Simulation summary

P in place of N at the interface of Pt(001) on GaN(0001), 0.71×10¹⁴ per cm²; r2SCAN meta-GGA (remark: carriers limit the shift; an idealized interface; this method failed its lab check on Si and Ge); ΔΦ$_{Bn}$ (doped − undoped) -0.49 eV
Ag/GaP(001) contact; r2SCAN meta-GGA; areal energy density of the interface 1.05 J m⁻²
interfacial C occupying the Si site in the C54-TiSi$_2$(010)/Si(001) contact, 1.35 x 10^14 cm^-2; HSE06 hybrid DFT (remark: another sort of site lies lower; the contact is strongly strained; an idealized interface; the same calculation in r2SCAN failed its lab check); site energy w.r.t. the main interface site (substitutional, bulk-like Si) 1.09 eV; ΔE (substituting for Si in Si atomic layer 3, relative to the main interface site) 0.55 eV; site energy when replacing a host atom in the second silicon atomic layer, with the main interface site taken as zero 0.00 eV; energy change on moving from the main interface site to an interstitial site in the interface -0.38 eV; relative energy of a dopant substituting for Si in bulk C54 TiSi$_2$ (main interface site = 0) 3.25 eV
VRh$_3$(100) [Pm$\bar{3}$m]/PbTiO$_3$(100) [Pm$\bar{3}$m]; r²SCAN+rVV10 with HSE06 band edges (remark: this method failed a lab check: a barrier's change between two metals on one substrate); electron Schottky barrier 0.30 eV; hole Schottky barrier 2.40 eV